Computed values

Compound; Symmetry; Functional; Result
orthorhombic HfZr₂IrAu₂Al₃; Amm2, #38; r2SCAN meta-GGA; "elastic constant (C11) 236 GPa; elastic constant (C12) 127 GPa; elastic constant (C13) 121 GPa; elastic constant (C22) 235 GPa; elastic constant (C23) 102 GPa; elastic constant (C33) 236 GPa"
rhombohedral TiGeO₃; R3̄, #148; r2SCAN+U+rVV10; elastic constant (C15) -3.7 GPa
triclinic NbTeO₅; P1, #1; r2SCAN meta-GGA; "elastic constant (C24) 7.1 GPa; elastic constant (C25) -32.1 GPa; elastic constant (C26) 24.5 GPa; elastic constant (C34) 45.2 GPa; elastic constant (C35) 27.0 GPa; elastic constant (C36) -7.6 GPa"
monoclinic ScV₂O₆; Cm, #8; r2SCAN+U; "elastic constant (C11) 71.7 GPa; elastic constant (C12) 9.5 GPa; elastic constant (C13) 35.3 GPa; elastic constant (C22) 157 GPa; elastic constant (C23) 71.2 GPa; elastic constant (C33) 112 GPa"
K(HF)(H2PO4); P21/c; r2SCAN meta-GGA; "elastic constant (C44) 14.3 GPa; elastic constant (C55) 12.5 GPa; elastic constant (C66) 11.8 GPa; elastic constant (C15) -4.0 GPa; elastic constant (C25) -7.9 GPa; elastic constant (C35) 1.8 GPa"
monoclinic C₁₂H₈MnN₂O₄; C2/c, #15; r2SCAN+rVV10; elastic constant (C46) -2.1 GPa
orthorhombic Ti₅Co₆Pd; Cmmm, #65; r2SCAN meta-GGA; "elastic constant (C44) 95.8 GPa; elastic constant (C55) 100 GPa; elastic constant (C66) 54.3 GPa"
Hf3WAl8; R3m; r2SCAN meta-GGA; "elastic constant (C11) 268 GPa; elastic constant (C12) 70.6 GPa; elastic constant (C13) 78.1 GPa; elastic constant (C33) 258 GPa; elastic constant (C44) 104 GPa; elastic constant (C14) 7.6 GPa"
MgCd3Te4; I-42m; r2SCAN+rVV10; "elastic constant (C11) 52.0 GPa; elastic constant (C12) 36.3 GPa; elastic constant (C13) 36.2 GPa; elastic constant (C33) 52.0 GPa; elastic constant (C44) 19.1 GPa; elastic constant (C66) 19.1 GPa"
monoclinic VN₂F₄; P2/m, #10; r2SCAN+U+rVV10; "elastic constant (C44) 3.3 GPa; elastic constant (C55) 1.6 GPa; elastic constant (C66) 6.7 GPa; elastic constant (C15) 0.1 GPa; elastic constant (C25) -0.2 GPa; elastic constant (C35) 0.3 GPa"
orthorhombic Mg₂CoIn; Cmcm, #63; r2SCAN meta-GGA; "elastic constant (C44) 26.3 GPa; elastic constant (C55) 40.5 GPa; elastic constant (C66) 45.6 GPa"
rhombohedral ordered YAs₀.₅P₀.₅; R3̄m, #166; r2SCAN meta-GGA; "elastic constant (C11) 162 GPa; elastic constant (C12) 41.3 GPa; elastic constant (C13) 53.6 GPa; elastic constant (C33) 150 GPa; elastic constant (C44) 72.6 GPa; elastic constant (C14) 17.0 GPa"
Sr4Nb5O15; C2/m; r2SCAN meta-GGA; elastic constant (C46) 21.3 GPa
DyCuPb; P63/mmc; r2SCAN meta-GGA; "elastic constant (C11) 156 GPa; elastic constant (C12) 71.5 GPa; elastic constant (C13) 47.7 GPa; elastic constant (C33) 88.0 GPa; elastic constant (C44) 51.1 GPa"
tetragonal TiSnO₄; I4₁md, #109; r2SCAN meta-GGA; "elastic constant (C11) 442 GPa; elastic constant (C12) 13.8 GPa; elastic constant (C13) 160 GPa; elastic constant (C33) 450 GPa; elastic constant (C44) 108 GPa; elastic constant (C66) 40.5 GPa"
foordite (SnNb₂O₆); -; r2SCAN meta-GGA; "elastic constant (C44) 73.5 GPa; elastic constant (C55) 56.5 GPa; elastic constant (C66) 57.9 GPa; elastic constant (C15) 29.4 GPa; elastic constant (C25) 0.4 GPa; elastic constant (C35) 29.1 GPa"